First-principles data

AM05 run on Lu2Ga [I4/mmm], on the lattice of Y2Ga finished: DOS near E_F (about ±0.2 eV) = 0.805 states/eV per atom, mean Fermi speed = 3.324 10⁵ m/s
hybrid DFT (HSE06) run on CsH2N [Cm], +2% biaxial strain in the (100) plane, other dimensions held (remark: without LO-TO splitting) finished: top zone-centre optical mode = 3473 cm^-1